When a hafnium-on-yttrium substitution in Pt1 Sc1 Y1 in P31m (substitution level 1/9) is calculated with optB88-vdW, the near-Fermi-level density of states (DOS, window half-width ≈ 0.4 eV) is 0.966 states/eV per atom.
We ran HSE06 on Pb substituting for In (12-fold site) in YbCoIn5 in P4/mmm (1 in 20) (remark: doubtful) and found that its near-Fermi-level density of states (DOS, window half-width ≈ 0.4 eV) is 0.342 states/eV per atom.
When a zinc-on-copper substitution (4-fold site) in paramelaconite (Cu$_{4}$O$_{3}$) (substitution level 1/16) is calculated with PBEsol (remark: doubtful: it relaxed to a cell whose proportions differ from the given one's by over 8%), the near-Fermi-level density of states (DOS, window half-width ≈ 0.4 eV) is 0.345 states/eV per atom, the spin polarization P close to the Fermi level is -3.08 %, the total magnetic moment per cell is 2.331 μB and the maximum local spin moment is 0.408 μB.
We ran HISS on Li substituting for Mo in γ-MoC in P-6m2 (1 in 18) and found that its near-Fermi-level density of states (DOS, window half-width ≈ 0.4 eV) is 0.175 states/eV per atom.
We ran HSE06 on Al4 Ni1 Rh3 in P4/mmm and found that its near-Fermi-level density of states (DOS, window half-width ≈ 0.4 eV) is 0.263 states/eV per atom.
When Cr4 Ir5 V1 in P4/mmm is calculated with vdW-DF-C09, the near-Fermi-level density of states (DOS, window half-width ≈ 0.4 eV) is 1.026 states/eV per atom.
We ran r2SCAN on Si4CGe3 in P-4m2 and found that its near-Fermi-level density of states (DOS, window half-width ≈ 0.4 eV) is 0.063 states/eV per atom.
When a nickel-on-platinum substitution in Mo1 Pt4 in C2/m (substitution level 1/24) is calculated with HSE12s, the near-Fermi-level density of states (DOS, window half-width ≈ 0.4 eV) is 0.658 states/eV per atom.
We ran HSE12s on Cu2 In1 Pt3 in C2/m and found that its near-Fermi-level density of states (DOS, window half-width ≈ 0.4 eV) is 0.252 states/eV per atom.
We ran r2SCAN+D3(BJ) on a gadolinium-on-tantalum substitution (site 2 of 2) in 4Hb-TaS$_{2}$ (Gd doping level: 6.25%) (remark: doubtful: the cells may be in different spin or electronic states, so their differences needn't come from the stated change) and found that its near-Fermi-level density of states (DOS, window half-width ≈ 0.4 eV) is 0.426 states/eV per atom, its spin polarization P close to the Fermi level is -5.80 % and its total magnetic moment per cell is 9.869 μB.
We ran HSE06 on a neutral strontium vacancy in Al3 Si1 Sr1 in I4mm (periodic cell with 45 atoms) and found that its near-Fermi-level density of states (DOS, window half-width ≈ 0.4 eV) is 0.281 states/eV per atom.
We ran rev-vdW-DF2 on a neutral aluminum vacancy (10-fold site) in Al9 Co2 Y3 in Immm (periodic cell with 28 atoms) and found that its near-Fermi-level density of states (DOS, window half-width ≈ 0.4 eV) is 0.510 states/eV per atom.
We ran PBEsol on a neutral nitrogen vacancy in NaCl-type NpN (periodic cell with 32 atoms) and found that its near-Fermi-level density of states (DOS, window half-width ≈ 0.4 eV) is 2.056 states/eV per atom, its spin polarization P close to the Fermi level is 68.44 %, its total magnetic moment per cell is 45 μB and its maximum local spin moment is 2.450 μB.
When a neutral Nb vacancy in Nb2PtGa3 in P63/mmc (36-atom cell) is calculated with HSE06, the near-Fermi-level density of states (DOS, window half-width ≈ 0.4 eV) is 0.324 states/eV per atom.
When Ca2 Cu1 La1 in P4mm is calculated with WC, the near-Fermi-level density of states (DOS, window half-width ≈ 0.4 eV) is 1.141 states/eV per atom.
We ran TASK on a bismuth-on-indium substitution in L12 Ni$_{3}$In (substitution level 1/8) and found that its near-Fermi-level density of states (DOS, window half-width ≈ 0.4 eV) is 0.775 states/eV per atom, its spin polarization P close to the Fermi level is -54.40 %, its total magnetic moment per cell is 6.048 μB and its maximum local spin moment is 0.329 μB.
When a neutral oxygen self-interstitial in Ca1 Mo2 O4 in Cmcm (periodic cell with 42 atoms) is calculated with AM05, the near-Fermi-level density of states (DOS, window half-width ≈ 0.4 eV) is 0.288 states/eV per atom.
We ran r2SCAN on Fe5 Ga1 Ge2 in I4/mmm and found that its near-Fermi-level density of states (DOS, window half-width ≈ 0.4 eV) is 0.775 states/eV per atom, its spin polarization P close to the Fermi level is -50.24 % and its maximum local spin moment is 2.666 μB.
When a lead-on-antimony substitution (site 2 of 3) in La2 Mn1 Pd3 Sb4 in C222 (substitution level 1/12) is calculated with v2-sregTM (remark: not the ground state), the near-Fermi-level density of states (DOS, window half-width ≈ 0.4 eV) is 0.525 states/eV per atom, the spin polarization P close to the Fermi level is -27.44 %, the total magnetic moment per cell is 12.04 μB and the maximum local spin moment is 3.641 μB.
We ran SG4 on neutral antisite antimony on the nickel sublattice in In1 Ni1 Sb1 in F-43m (periodic cell with 24 atoms) (remark: doubtful) and found that its near-Fermi-level density of states (DOS, window half-width ≈ 0.4 eV) is 0.449 states/eV per atom.
When a titanium-on-niobium substitution in 1T-NbTe$_{2}$ (substitution level 1/9) is calculated with LDA, the near-Fermi-level density of states (DOS, window half-width ≈ 0.4 eV) is 0.623 states/eV per atom.
We ran r2SCAN on a neutral hydrogen interstitial defect in Ag1 Ca1 Pt4 in F-43m (periodic cell with 24 atoms) and found that its near-Fermi-level density of states (DOS, window half-width ≈ 0.4 eV) is 0.503 states/eV per atom.
When cubic perovskite SrFeO$_{3}$ in Pm-3m is calculated with r2SCAN, the near-Fermi-level density of states (DOS, window half-width ≈ 0.4 eV) is 0.165 states/eV per atom, the spin polarization P close to the Fermi level is 11.17 % and the maximum local spin moment is 3.291 μB. When SrFeO3 (Pm-3m) is measured, the ordered moment is 2.7 μB (perovskite, for Fe, 77 K, helical spin structure).
When a lithium-on-gold substitution in Au2 Cu13 in P-1 (substitution level 1/4) is calculated with PBEsol, the near-Fermi-level density of states (DOS, window half-width ≈ 0.4 eV) is 0.297 states/eV per atom.